- monoclinic HfO2 (space group P21/c), Al on Hf's site next to interstitial H, charge -1, spin 1/2, about C1 symmetry, nucleus: Hf with 7 O at 2.05 to 2.24 Å, 3.43 Å from the atom with the most spin: DD-PBE0 on HSE06 geometries (remark: hardly checked against measurements for such a metal; this charge is never the stable one; the orbital term is left out, and may be large; the isotropic part lacks core polarization) isotropic component of the ¹⁷⁷Hf hyperfine tensor 20.4 MHz, axial hyperfine constant b of hafnium-177 with A∥ = a + 2b -1.03 MHz
- HfZrO4 (space group Pc), F on O's site next to a vacancy of O, polar orthorhombic phase, Hf and Zr in alternate (001) planes, charge 0, spin 1/2, on the O site with 2 Hf and 1 Zr at a mean 2.11 Å and the O site with 2 Hf and 2 Zr at a mean 2.19 Å, about C1 symmetry, nucleus: Hf with 5 O at 2.09 to 2.22 Å and 1 F at 2.19 Å, 3.21 Å from the atom with the most spin: HSE06 (remark: hardly checked against measurements for such a metal; the orbital term is left out, and may be large; the isotropic part lacks core polarization) isotropic component of the ¹⁷⁷Hf hyperfine tensor -22.1 MHz, axial hyperfine constant b of hafnium-177 with A∥ = a + 2b 5.46 MHz